r2SCAN meta-GGA gives LaPdGaAl(112̄0) surface [R3m, #160] (film thickness 8.5 Å) a WF of 3.7 eV.
HSE06 hybrid DFT gives a two-dimensional crystal of SnSbTe₃ [P2₁/m, #11] (1L) a WF of 5.0 eV.
r2SCAN+SOC predicts that Ag₂ZnF₅(010) surface [Cmcm, #63] (film thickness 10.8 Å) has a WF of 7.4 eV.
N12 predicts that the (010) surface of ZrAuGa [Pnma] (8.0 Å film) has a WF of 3.9 eV.
HSE06 hybrid DFT predicts that the (11-20) surface of TiTa2Mo6 [P-31m] (7.7 Å film) has a WF of 4.1 eV.
DFT-LDA predicts that RuAl₃(100) surface [P4₂/mnm, #136] (film thickness 9.7 Å) has a WF of 4.3 eV.
r2SCAN meta-GGA gives InAu₂Sb(110) surface [P4/mmm, #123] (film thickness 5.6 Å) a WF of 4.4 eV.
DFT (PBEsol) gives CaV₂Ga₄(101) surface [I4/mmm, #139] (film thickness 12.1 Å) a WF of 4.6 eV.
DFT-LDA predicts that the (110) surface of Zr2Ti3Ni2 [C2/m] (14.3 Å film) has a WF of 3.5 eV.
r2SCAN meta-GGA predicts that a (100) thin film of RuIn₃ (~7 Å thick, outermost In replaced by Pb) has a WF of 4.1 eV.
r2SCAN+D3(BJ)-ATM predicts that Rh₅AgIn₄(101) surface [P4/mmm, #123] (film thickness 12.5 Å) has a WF of 3.9 eV.
DFT (PBEsol) gives the (100) surface of ScPd5Ag2 [I4/mmm] (4.0 Å film) a WF of 4.6 eV.
r2SCAN meta-GGA predicts that Hf₂CrB₆(101̄0) surface [P6/mmm, #191] (film thickness 13.8 Å) (remark: doubtful) has a WF of 4.4 eV.
r2SCAN meta-GGA predicts that a (001) thin film of Mg₂ZnO₃ (roughly 13 Å in thickness, a {100} face of the cubic parent, outermost zinc substituted with mercury) has a WF of 3.3 eV.
DFT (PBEsol) predicts that the (100) surface of BaMgIn3 [I-4m2] (9.5 Å film) has a WF of 3.6 eV.
PBEsol+D3(BJ) predicts that a sheet of Sn2Se3 [R-3m] (1 layer) has a WF of 4.9 eV.